With r2SCAN meta-GGA, we obtain for the (102) surface of SrCaCuScO3S (P4/nmm) a surface energy of 0.82 J/m2.

With r2SCAN meta-GGA, we obtain for RbHf3N4 (P-6m2, #187) (remark: the magnetic order is undecided) a net magnetic moment of 0.10 μB/atom.

Calculations on Gd2S3 (gadolinium sesquisulfide) (Pnma, #62) with r2SCAN meta-GGA (remark: the magnetic order is undecided) yield a net magnetic moment of 0.00 μB/atom.

Calculations on Ca4Cr3VO16 (C222, #21) with r2SCAN+U yield a shear modulus of 26 GPa and a Young's modulus of 71 GPa.

Calculations on Ta28O33 (Amm2, #38) with r2SCAN meta-GGA yield a formation energy of -2.28 eV/atom.

With r2SCAN meta-GGA, we obtain for ScMgSbTe (P4/mmm, #123) a shear modulus of 36 GPa and a Young's modulus of 90 GPa.

With r2SCAN meta-GGA, we obtain for Sr4La12Ni16Sn29Sb3 (Cmm2, #35) a density of 7.38 g/cm³, an energy above competing phases of 22 meV/atom, a cohesive energy of 4.28 eV/atom and a states at Fermi level of 0.44 per eV per atom.

With r2SCAN+rVV10, we obtain for Hg17Te2 (Pm, #6) a density of 12.02 g/cm³, a cohesive energy of 0.93 eV/atom and a states at Fermi level of 0.26 per eV per atom.

With r2SCAN meta-GGA, we obtain for CsTa2WTeSe3S2(100) (Amm2, #38) an adsorption energy of whole H2 in r2SCAN of -0.07 eV.

With r2SCAN+U, we obtain for TiGe2V2O10 (P42/mnm, #136) a largest atomic moment of 0.83 μB, a magnetisation of 0.00 T and a lead of parallel spins over the best other order of -2 meV per magnetic atom.

Calculations on La4Al2N3 (P-3m1) with DFT (PBEsol) yield a calculated band gap of 0.00 eV.

With r2SCAN meta-GGA, we obtain for Mo2InB2 (I-4m2, #119) a net magnetic moment of 0.00 μB/atom.

With r2SCAN meta-GGA, we obtain for Cu2Cd2Zn5GeS10 (C2, #5) an electronic permittivity by r2SCAN of 6.47.

With r2SCAN meta-GGA, we obtain for ZrTaOs2 (Fm-3m, #225) a density of 16.29 g/cm³, an energy above competing phases of 78 meV/atom, a cohesive energy of 7.90 eV/atom and a states at Fermi level of 0.77 per eV per atom.

Calculations on TiRh2Cu(111) (P42/mmc, #131) with r2SCAN meta-GGA yield a work function of 4.52 eV.

Calculations on RaSiSe3 (Pnma, #62) with r2SCAN meta-GGA yield a net magnetic moment of 0.00 μB/atom.

With r2SCAN meta-GGA, we obtain for Be2GeSi7O18 (P1, #1) a formation energy of -2.85 eV/atom.

With AMSET (on r2SCAN's bands), we obtain for Cs2Rb2PdTe2Cl2 (Cmmm, #65) (wavelength: 450, thickness: 1000, diameter: 30, bias: 2, gap: HSE06, bands: semilocal) a mobility of electrons in the photodiode of 9.8 cm²/(V s) and a mobility of holes in the photodiode of 6.2 cm²/(V s).

With DFT (PBEsol), we obtain for bixbyite-type samarium oxide(110) a surface energy of 1.16 J/m2.

With PBEsol against the same mixture relaxed again, we obtain for PbGe24Si11O72 (P2) (compare: mixture) an energy in PBEsol above the mixture of its competing phases of 96 meV per atom.

With r2SCAN meta-GGA, we obtain for Ba2NiGe2 (P21/m) a net magnetic moment of 0.00 μB/atom.

Calculations on the (001) surface of BaLaZr3Os2SnS (P4/nmm) with DFT (PBEsol) yield a work function of 1.68 eV.

With r2SCAN meta-GGA, we obtain for Zn2GaF7(100) (P-1, #2) a surface energy of 0.58 J/m2.

With HSE06 hybrid DFT, we obtain for Be4B6O13 (R3m, #160) a calculated band gap of 8.62 eV.